DFT results

At the DFT (r2SCAN) level, IrRuNiY in #8 shows a net magnetic moment μ of 0.0 μB per atom.
At the r2SCAN+rVV10 level, the (01-12) facet of SnZn₂Sb₂Te in #160 shows a surface energy of 0.5 J/m².